Calculated properties

Crystal & Space group & System & Theory & Remark & Result \\
\hline
monoclinic ZrO₂ & - & defect pair of substitutional La on the Zr site and substitutional N on the O site, charge +3, spin 1/2, on the O site with 3 Zr at a mean 2.09 Å, about C1 symmetry, nucleus: Zr with 7 O at 2.04 to 2.31 Å, 3.08 Å from the atom with the most spin & DD-PBE0 on HSE06 geometries & - & ⁹¹Zr quadrupole coupling constant CQ -35.8 MHz; N↑ − N↓ in the atom's Voronoi cell 0.010 electrons \\
HfZrO₄ & Pc & defect pair of substitutional Si on the Hf site and the O vacancy, polar orthorhombic phase, Hf and Zr in alternate (001) planes, charge +1, spin 1/2, on the O site with 2 Hf and 2 Zr at a mean 2.19 Å, about C1 symmetry, nucleus: Zr with 6 O at 2.04 to 2.26 Å, 3.49 Å from the atom with the most spin & HSE06 & not checked against measurements; this charge is never the stable one & ⁹¹Zr quadrupole coupling constant CQ -53.3 MHz; nuclear quadrupole coupling asymmetry η 0.20 \\
α-quartz SiO₂ & - & defect pair of substitutional Zr on the Si site and a K interstitial, charge 0, spin 1/2, about C1 symmetry, nucleus: Zr with 4 O at 1.98 to 2.03 Å, part of the defect and with the most spin & PBEsol on HSE06 geometries & not checked against measurements; this charge is never the stable one & ⁹¹Zr quadrupole coupling constant CQ -61.8 MHz \\
zircon (ZrSiO₄) & - & substitutional Al on the Si site, charge +1, spin 1, about C2 symmetry, nucleus: Zr with 8 O at 2.06 to 2.30 Å, 2.22 Å from the atom with the most spin, mean of 2 alike & r2SCAN on HSE06 geometries & a lower, rearranged state exists; the sign means little, as η is near 1 & ⁹¹Zr quadrupole coupling constant CQ -17.8 MHz \\